DFT results

Calculations on In₃Zr [I4/mmm, #139] with LDA (VWN) yield a mean density of states in a window of roughly ±0.2 eV centred on EF of 0.368 states/eV per atom and a mean carrier speed at the Fermi energy of 6.192 10⁵ m/s.
With LDA (VWN), we obtain for RuCo5Cu2 [Immm] a net magnetization of 0.98 μB/atom.